With r2SCAN+rVV10, we obtain for a 6-atom Rh cluster on bare monoclinic ZrO2(-111) (lowest heaped or upright form) a min. d(Rh–Rh), intracluster of 2.45 angstrom, a minimum distance to surface O atoms of 2.06 angstrom, a Bader charge transfer from the cluster to the support (positive when the cluster loses electrons) of 0.21 e, a Σm_Hirshfeld over the cluster atoms (spin only) of 3.9 Bohr magnetons and an adhesion energy relative to the free cluster frozen in its supported geometry (positive = bound) of 7.82 eV.